Computed values

According to DD-r2SCAN, a vacancy of Ga in beta-Ga2O3 [C2/m] (in its lowest form at each charge) (remark: not checked against measurements) has a charge-state -3 relaxation volume, Fermi level pinned to the valence band edge of 3.7 Å³, a relaxation volume (charge state -3, electron reservoir at the CBM) of -17.9 Å³, a dE_f/dε_∥ ((001) biaxial strain, tension positive, charge state -3, E_F = E_VBM) of 5 meV/% and a strain derivative of the defect formation energy under uniaxial tension along [100], charge state -3, Fermi level at the VBM of -85 meV/%.
According to harmonic transition-state theory on optB88-vdW//rev-vdW-DF2, the reaction cyclo[C(CHCH)CHCHCHCHCH]* → cyclo[C(CHCH)CCHCHCHCH]* + H* on Ru(10-15) (remark: the same calculation in rev-vdW-DF2 missed its lab check on barriers) has a decadic logarithm of the forward rate coefficient in s⁻¹ at 200 °C of 5.7, a decadic logarithm of the forward rate coefficient in s⁻¹ at 300 °C of 7.1, a decadic logarithm of the forward rate coefficient in s⁻¹ at 400 °C of 8.0 and a log10 of the backward rate constant in site⁻¹ s⁻¹ at 300 °C and unit coverages of 5.6.
According to HSE06, a carbon–carbon defect pair (C_Si–C_O) in alpha-quartz O2Si [P3221] (charge +1, spin 1/2, about C1 symmetry, nucleus: O with 1 C at 1.33 Å and 1 Si at 1.67 Å, 1.33 Å from the atom with the most spin) has a Fermi contact hyperfine coupling a_iso of ¹⁷O of -19.0 MHz, an A_dip(¹⁷O) (A∥ = A_iso + 2A_dip) of -30.2 MHz, a ¹⁷O C_Q of -9.53 MHz, an EFG asymmetry parameter η of 0.35, a net unpaired spin inside the atomic Voronoi polyhedron of 0.160 electrons and a local s-channel spin population (PAW-sphere projection) of 0.003 electrons.
According to PBEsol (partly with r2SCAN force constants) + T-matrix and Boltzmann transport, an indium atom occupying a silicon lattice site (In_Si) in 4H-CSi (4H, hexagonal silicon site, -1 charge state, defect density 1e20 cm⁻³, electron-phonon scattering neglected, isotropic average) (remark: the same calculation in r2SCAN missed its lab check on dopants that give free carriers; the defect's scattering is probably a little low; from a small supercell, whose images affect the defect strongly) has a lattice thermal conductivity κ_L at 200 K of 237 W/(m·K), a lattice thermal conductivity κ_L at 400 K of 120 W/(m·K) and a lattice thermal conductivity κ_L at 600 K of 83.3 W/(m·K).
According to r2SCAN+rVV10//rev-vdW-DF2, the reaction Hf(Cp)* → Hf(cyclo[CCHCHCHCH])* + H* on Si-terminated HfSi(210) (axes b < c < a) (remark: the same calculation in rev-vdW-DF2 missed its lab check) has an E_a from the adsorbed reactant of 1.00 eV.
At the r²SCAN level, a free-standing 0.61 nm thick (110) film of NiAl [Pm-3m] (3 atomic layers, with 8.6 Cl atoms/nm² adsorbed in an ordered layer on the top face, 300 K, current along [001]) (remark: not checked against measurements; the adsorbed atoms are so close that they probably repel and overlap) shows a width-normalized ballistic conductance of 6.22 G₀/nm, a ballistic electrical conductance divided by cross-section area of 0.794 ×10¹⁵ S/m², a bulk-normalized ballistic conductance per area of 0.804, a σ/σ_bulk (same constant τ) of 0.646 and a ballistic conductance normalised by that of the bare film for the same transport direction of 0.668.
According to HSE06, a near-interface O vacancy with 2 incorporated F atoms in an amorphous Al2O3/bixbyite In2O3(001) stack (at a depth of 5.2 Å in amorphous Al2O3 from interface 1) (remark: one site in one model; shallow levels aren't counted) has a stable charge state across the band gap of bixbyite In2O3 of 0.00 e.
According to transition-state theory on r2SCAN+rVV10, the reaction [C5H13O2Si]* + Ru(tmm)(CO)3 → [C5H13O2Si]Ru(tmm)(CO)2* + CO (Ru(tmm)(CO)3 = tricarbonyl(trimethylenemethane)ruthenium) at a full inhibitor layer of trimethoxy(propyl)silane (bound by Si(nPr)(OMe)3 + H* → SiC5H13O2* + CH4O; 2.0 per nm²), less one molecule per cell, on non-crystalline TiO2 with 4.1 surface OH groups per square nanometer (surface cell area 1.46 nm², p = 10 Pa) (remark: not checked against measurements; one patch of a glass that a learned potential made; with estimated vibrations) has a log10 of the net turnover frequency in s⁻¹ at 150 °C, neglecting competing reactions of -17.7, a log10 of the net turnover frequency in s⁻¹ at 250 °C, neglecting competing reactions of -14.5 and a log10 of the net turnover frequency in s⁻¹ at 350 °C, neglecting competing reactions of -12.4.